First-principles data

[r2SCAN+rVV10] Te2Se [P63/mmc]: absorption cross section per unit volume of a small sphere in water from 400 to 700 nm = 8.9 μm²/μm³, absorption cross section per unit volume of a small sphere in water from 700 to 1350 nm = 1.7 μm²/μm³
[r2SCAN] CaAs3 [P-1]: bulk elastic modulus = 46 GPa